Co4Hf3V in Im-3m, cubic
functional: PBEsol
energy of formation: -0.26 eV/atom

MnFe2Co3 in P4/mmm
functional: r2SCAN
energy of formation: -0.25 eV/atom

magnesium germanium nitride in P6_3/mmc, hexagonal
functional: HSE06
energy of formation: 0.21 eV/atom

BaCaTe2 in P4/mmm, tetragonal
functional: LDA
energy of formation: -1.65 eV/atom

Mg5SSe4 in Immm, orthorhombic
functional: LAK
remark: doubtful: it includes the strain energy of another functional's geometry
energy of formation: -1.37 eV/atom

RbNa2CuSe2 in I4mm, tetragonal
functional: PBEsol
energy of formation: -0.80 eV/atom

IrAgCu2 in P4/mmm
functional: LDA
energy of formation: 0.17 eV/atom

Cs2ZnCl5 in P4/mmm, tetragonal
functional: HSE06
energy of formation: -1.39 eV/atom

LaMgAsO in P4/nmm
functional: SevenNet-0 (machine-learned potential)
energy of formation: -2.04 eV/atom

Sc2C3N6 in C2/m, monoclinic
functional: PBEsol
energy of formation: -0.75 eV/atom

NaInTe2 in P-4m2, tetragonal
functional: HSE06
energy of formation: -0.70 eV/atom

Co2RhAl3 in P4/mmm, tetragonal
functional: r2SCAN+rVV10
remark: doubtful: it includes the strain energy of another functional's geometry
energy of formation: -0.76 eV/atom

Ca2HgNAs in P4/mmm, tetragonal
functional: PET-OMAD-S (machine-learned potential)
energy of formation: -0.69 eV/atom

YNi3Au2 in P6/mmm
functional: HSE06
energy of formation: -0.27 eV/atom

PdPtSn2S8 in P-1, triclinic
functional: PBEsol
remark: doubtful: it includes the strain energy of another functional's geometry
energy of formation: -0.41 eV/atom

LaYAgMg in P4mm, tetragonal
functional: TPSS
remark: doubtful: it includes the strain energy of another functional's geometry
energy of formation: -0.17 eV/atom